DFT results

Task: estimate the RPBE//rev-vdW-DF2 result for Al(CH3) adlayer on the Rh(111) surface (1.01 nm² surface supercell) (remark: not checked against measurements).
Answer: average formation energy per adsorbate with respect to solid Al, CH4 gas and H2 gas, 9.9 adsorbates/nm² -0.43 eV and average formation energy per adsorbate with respect to solid Al, CH4 gas and H2 gas, 11.9 adsorbates/nm² 0.19 eV

Task: estimate the optB88-vdW//rev-vdW-DF2 result for surface decomposition of AlH2I* to AlHI* + H* on the Al termination of Al3Ti(110) (remark: this method puts whole depositions too far uphill).
Answer: energy of reaction with all species adsorbed separately 0.08 eV

Task: estimate the ωB97M-V//ωB97X-D3(BJ) result for gaseous Ti(NEtMe) (name: (ethylmethylamido)titanium).
Answer: contribution of titanium 4s atomic orbitals to the molecular orbital holding the excess electron in the relaxed anion 77 %, contribution of titanium 3d atomic orbitals to the molecular orbital holding the excess electron in the relaxed anion 5 %, excess-electron orbital weight outside the occupied free-atom shells (relaxed anion) 17 % and RMS radius of the excess-electron orbital in the relaxed anion 2.7 Å

Task: estimate the ωB97X-D3(BJ) result for gaseous BH(OH)⁺ (singlet, cation of: hydrido(hydroxo)boron).
Answer: stockholder (Hirshfeld) charge on B 0.66 e, charge from Hirshfeld population analysis on the lone H bound to the central B 0.10 e and Hirshfeld partial charge of the OH fragment 0.24 e

Q: What does ωB97M-V//PBE0-D3(BJ) give for the gas-phase reaction Mo(NMe2)4 + NH3 → Mo(NH2)(NMe2)3 + HNMe2 (remark: not checked against measurements; the barrier from the reactants' complex may be much higher)?
A: The ΔH^‡ at 298 K for one step, referenced to isolated reactants is 51.8 kJ mol⁻¹, the ΔG^‡ at 298 K, 1 bar for one step, referenced to isolated reactants is 100 kJ mol⁻¹, the ΔG^‡ at 500 K, 1 bar for one step, referenced to isolated reactants is 132 kJ mol⁻¹ and the ΔG^‡ at 700 K, 1 bar for one step, referenced to isolated reactants is 163 kJ mol⁻¹.

Task: estimate the HSE06 on r2SCAN+rVV10 geometries result for monoclinic (P21/c) ZrO2 with Ca on 9.38% of the cation sites and compensating vacancies on 4.69% of the O sites (stress-free, one quasi-random Zr29Ca3O61 cell) (remark: not checked against measurements; the polar phase is strongly distorted).
Answer: highest occupied level relative to that of the polar Pca2_1 phase, aligned at the anions -0.06 eV and conduction-band offset relative to the polar Pca21 phase (anion-aligned) 0.07 eV

Q: What does LC-ωPBE-D3(BJ)/SMD//B3LYP-D4 with no outer waters give for the aqueous conversion of [Co(OH)4(H2O)2]⁻ (octahedral, singlet) to [Co(OH)4(H2O)]⁻ (trigonal bipyramidal, quintet) (balanced by liquid water) (remark: not checked against measurements)?
A: The standard-state Gibbs free energy change (25 °C) is -36.1 kJ mol⁻¹.

Q: What does DFT-PBEsol give for polar Pca2₁ Hf0.5Zr0.5O2 with cation-site fractions of 12.5% Ga and 12.5% Ta (fully relaxed, one Hf12Zr12Ga4Ta4O64 SQS, uniform switching through the tetragonal P4_2/nmc structure) (remark: not checked against measurements; the tetragonal structure is distorted)?
A: The ferroelectric switching barrier is 20.2 meV per formula unit, the E_reversed − E_initial (dopants fixed in place) is -8.2 meV per formula unit and the switched charge density along c divided by two (Ps) is 36.8 μC/cm2.

Q: What does DFT-r2SCAN give for an O atom (bonded to 3 Ga; 3.13 Å from the defect) at an O vacancy (charge 0; the missing O was bonded to 4 Ga; nearest metals Ga at 1.5 Å, Ga at 1.8 Å, Ga at 2.3 Å, Ga at 2.3 Å and Ga at 3.4 Å) in amorphous Ga2O3 (remark: such values missed their lab check; a learned potential made the glass)?
A: The NQCC C_Q for ¹⁷O is 4.88 MHz and the asymmetry parameter η of the electric field gradient tensor is 0.07.

Q: What does DFT-r2SCAN give for an In atom (bonded to 5 O; to 6 O without the defect; 2.35 Å from the defect) at an O vacancy holding one H (charge +1; as H on metal; the missing O was bonded to 3 In; nearest metals In at 2.1 Å, In at 2.2 Å, In at 2.3 Å, In at 3.5 Å and In at 3.8 Å) in a-InGaZnO (In:Ga:Zn = 10:1:1) (remark: such values missed their lab check, which had only other elements; a learned potential made the glass; the sign means little, as η is near 1)?
A: The ¹¹⁵In NMR quadrupolar coupling parameter C_Q is 178 MHz and the asymmetry parameter η of the electric field gradient tensor is 0.91.

Task: estimate the DFT-HSE06 result for Al replacing Si in hafnon (HfSiO4) (remark: a further charge may be stable; not checked against measurements).
Answer: highest stable defect charge state 0.00 e and minimum stable charge q_min -1 e

Q: What does DFT-r2SCAN give for an O atom (bonded to 3 Ga; 3.55 Å from the defect) at interstitial H (charge +1; as a hydroxyl; nearest metals Ga at 2.4 Å, Ga at 2.5 Å, In at 2.7 Å, Ga at 2.8 Å and Ga at 3.0 Å) in amorphous In-Ga oxide (In:Ga = 1:5) (remark: such values missed their lab check; a learned potential made the glass)?
A: The NQCC C_Q for ¹⁷O is 4.91 MHz and the asymmetry parameter η of the electric field gradient tensor is 0.45.

Q: What does ωB97M-V/SMD//B3LYP-D4 give for the third transition state in the aqueous cleavage of the Ge-N bond of Ge(OH)3-NH2 (a cluster model of the oxidised surface of a nitride of Ge) by F⁻ (3 further explicit waters, etchant at 1 mol/L, associative path; at this point: H transfer)?
A: The Wiberg bond index (WBI) for the Ge-N bond to the departing group is 0.43, the intrinsic atomic orbital (IAO) charge on the Ge center is 1.72 e and the IAO partial charge of the leaving nitrogen atom is -0.75 e.

Task: estimate the TASK on r2SCAN geometries result for 0.781 at.% Sb-substituted Si (Fd-3m, impurity density 3.9×10²⁰ cm⁻³) (periodically repeated neutral dopants, lattice constants fixed at the undoped r2SCAN values, no SOC) (remark: not checked against measurements).
Answer: Fermi level position above the CBM (pristine host, same electron density, compensating jellium) 0.169 eV

Q: What does rev-vdW-DF2 give for the band of the Si-Cl stretch of Cl bonded to Si (one mode per cell) at the reacting site before the step SiH2Cl* → SiH* + HCl(g) (at two bonded surface atoms (Si-SiH2Cl and Si-H)) on otherwise H-covered Si(110) (1.3 nm² cell)?
A: The average bond length for the stretching mode is 2.085 Å.

Q: What does r2SCAN+rVV10 give for polar orthorhombic (Pca21) Hf0.5Zr0.5O2 with La on 3.12% of the cation sites, Y on 3.12% of the cation sites and compensating vacancies on 1.56% of the O sites (stress-free, one quasi-random Hf15Zr15LaYO63 cell, uniform polarization reversal with the polar and spacer layers swapping roles) (remark: not checked against measurements; the band's highest image may be no saddle; another path to the same state is lower)?
A: The ferroelectric switching barrier is 97.4 meV per formula unit.

Q: What does rev-vdW-DF2//r2SCAN+rVV10 give for NH2 adsorbed on fluorinated monoclinic ZrO2(-111), with 18.0 F per nm² (coverage 0.75 per nm², intact) (remark: not checked against measurements; the surface is metastable, as it has a lower form)?
A: The binding energy to the surface (negative if bound) is -0.98 eV.

Task: estimate the harmonic transition-state theory on optB88-vdW//rev-vdW-DF2 result for the reaction Al(CH3CH(CH2)CH3)(dmap)* → Al(dmap)* + CH3CH(CH2)CH3* on Al-terminated θ-CuAl2(001) (dmap: 1-dimethylamino-2-propoxide) (remark: the same calculation in rev-vdW-DF2 missed its lab check on barriers).
Answer: log10 kf(200 °C) in s⁻¹ 5.2, log10 kf(300 °C) in s⁻¹ 6.5, log10 kf(400 °C) in s⁻¹ 7.4 and log10 of the site-normalized backward rate constant in s⁻¹ at unit coverages, 300 °C 9.1

Task: estimate the ωB97X-D3(BJ) result for gaseous NiF2 (name: nickel difluoride).
Answer: r(Ni-F) (center to ligand) 1.713 Å and θ_F-Ni-F 180 deg

Task: estimate the r2SCAN+rVV10 result for the reaction Ru(EtCp)(dmpd) → C14H19Ru* + H* (by C-H scission, with the H going to the surface's N; Ru(EtCp)(dmpd) = (2,4-dimethylpentadienyl)(ethylcyclopentadienyl)ruthenium) on clean (100) surface of TiN (1.16 nm² surface unit cell).
Answer: QTAIM charge of the reacting Ti atom at the transition state 1.88 e, QTAIM charge of the reacting N atom at the transition state -1.73 e, QTAIM charge of the reacting C atom at the transition state -0.44 e and QTAIM charge of the reacting H atom at the transition state 0.35 e

Q: What does r2SCAN+rVV10//rev-vdW-DF2 give for the reaction cyclo[C(CH2CH3)(SiH3)CHCHCHCH]* → cyclo[C(CH2CH3)(SiH2)CHCHCHCH]* + H* on Si-terminated NiSi2(111) (remark: the same calculation in rev-vdW-DF2 missed its lab check)?
A: The activation energy (Ea) relative to the adsorbed reactant state is 1.12 eV and the transition-state energy referenced to the vapor-phase reactant is 0.14 eV.

Task: estimate the LDA on r2SCAN+rVV10 geometries result for a freestanding Hf0.5Zr0.5O2 membrane with (001) faces and 8 cation layers, derived from the polar oIII polymorph (Pca2_1) (polar axis along c, alternating Hf and Zr planes, clean surfaces labeled by the as-cut polarization) (remark: not checked against measurements; the film left that phase as it relaxed, and what it became depends on the search).
Answer: slab energy in excess of the bulk crystal divided by the total area of both surfaces 2.012 J/m^2, energy with respect to the bulk monoclinic (P21/c) phase 459.0 meV per cation and E_vac at the face with positive polarisation charge referenced to E_vac at the face with negative polarisation charge -0.14 eV

Q: What does PBEsol + Boltzmann transport with a constant mean free path give for half-Heusler CaAuBi (r2SCAN lattice parameters and atomic positions) (remark: the same calculation in r2SCAN missed its lab check; without dispersion, so weakly bound layers or chains may lie too far apart)?
A: The ordinary RH (295 K, B → 0) is -35.5 ×10⁻¹⁰ m³/C.

Task: estimate the DFT-PBEsol result for the band of the bend of OH bonded to Ga (one mode per cell) at the reacting site after the step H2O(g) → OH* + H* (at two bonded surface atoms (bare Ga and bare N)) on clean GaN(10-10) (1.3 nm² supercell) (remark: the product may have lower forms).
Answer: wave number (harmonic) 880 cm^-1